Compound & Space group & Method & Mean distance from the Re site to its 12 nearest neighbours [Å] \\
\hline
MnReB$_{8}$ & P2/m, monoclinic & r2SCAN meta-GGA & 2.248 \\
Re$_{3}$Fe$_{2}$Co$_{3}$ & Pm, monoclinic & DFT (PBEsol) & 2.630 \\